Computed values

Sn at the Σ5 (210)[001] symmetric tilt grain boundary in fcc Rh, most stable site, one solute atom per 0.81 nm² / r2SCAN / nearest Rh neighbour distance from the Sn solute 2.81 angstrom / Sn solute charge from Bader analysis 0.78 e / V_Voronoi of the Sn solute 16.9 Å³